[r²SCAN] Nb7Ni3O20 (space group P-1, #2) (remark: the magnetic order is undecided): net magnetic moment μ = 0.07 μB/atom
[r2SCAN+rVV10] In2TeSe4 (space group C2/m, #12): net magnetic moment μ = 0.00 μB/atom
[r2SCAN+U] tephroite (Mn2SiO4): net magnetic moment μ = 0.00 μB/atom
[r²SCAN] CoLaN (space group P42/mmc, #131): net magnetic moment μ = 0.00 μB/atom
[PBEsol] MnNb2O3 (space group P4/mmm): net magnetic moment μ = 0.00 μB/atom
[r²SCAN] In2Cu2Tl3LiNa2S10 (space group C2, #5): net magnetic moment μ = 0.00 μB/atom
[PBEsol] K2BeSnSe4 (space group I-42m): net magnetic moment μ = 0.00 μB/atom
[r²SCAN] CuGeSiP3 (space group Cc): net magnetic moment μ = 0.00 μB/atom
[r²SCAN] SnNbZr2YC3 (space group P63mc, #186): net magnetic moment μ = 0.00 μB/atom
[HSE06] Ga5Al6SbAs10 (space group Imm2): net magnetic moment μ = 0.00 μB/atom
[r²SCAN] HoAgTi2O6 (space group Pm) (remark: 4f moments left out): net magnetic moment μ = 0.00 μB/atom
[r2SCAN+rVV10] BiNiLi (space group F-43m, #216): net magnetic moment μ = 0.00 μB/atom
[r2SCAN+rVV10] SnCu2Cs2S4 (space group Ibam, #72): net magnetic moment μ = 0.00 μB/atom
[r2SCAN+D4] HfTe5 (space group Cmcm, #63): net magnetic moment μ = 0.00 μB/atom
[r²SCAN] HfPt3Ag2Se6 (space group Cm, #8): net magnetic moment μ = 0.00 μB/atom
[r²SCAN] Al4MgGeN6 (space group Pmn21, #31): net magnetic moment μ = 0.00 μB/atom
[r²SCAN] Zr30CoIn4CBi18 (space group P31m, #157): net magnetic moment μ = 0.00 μB/atom
[r2SCAN+U] In11CrW12O48 (space group Fmmm): net magnetic moment μ = 0.21 μB/atom
[r²SCAN] NaAl2O2N (space group P63/mmc): net magnetic moment μ = 0.00 μB/atom
[r²SCAN] ScAu3PtMgO6 (space group P6322, #182): net magnetic moment μ = 0.00 μB/atom
[r²SCAN] TeSO6 (space group P-1, #2): net magnetic moment μ = 0.00 μB/atom
[r²SCAN] Ti9GeS16 (space group P-3m1, #164): net magnetic moment μ = 0.14 μB/atom
[r2SCAN+rVV10] LaBaSbS2 (space group P4/nmm, #129): net magnetic moment μ = 0.00 μB/atom
[r2SCAN+rVV10] GdMg3(BF4)8 (space group P-1) (remark: the magnetic order is undecided): net magnetic moment μ = 0.18 μB/atom
[r²SCAN] SmOCl (space group P4/nmm) (remark: 4f moments left out): net magnetic moment μ = 0.00 μB/atom
[r²SCAN] CdOHF (space group P212121, #19): net magnetic moment μ = 0.00 μB/atom
[r²SCAN] Nb2HfCa2Cs2O10 (space group P21/c, #14): net magnetic moment μ = 0.00 μB/atom
[r²SCAN] LuBa3LiSi2N6 (space group Cc, #9): net magnetic moment μ = 0.00 μB/atom
[r2SCAN+rVV10] NiB36N36 (space group C2/m, #12): net magnetic moment μ = 0.00 μB/atom
[r2SCAN+rVV10] Al2GaZn4Li3Si10S10 (space group Cm, #8): net magnetic moment μ = 0.00 μB/atom
[PBEsol] BiCuS2 (space group Pnma): net magnetic moment μ = 0.00 μB/atom
[r²SCAN] La2RbTe3 (space group P-3m1, #164): net magnetic moment μ = 0.00 μB/atom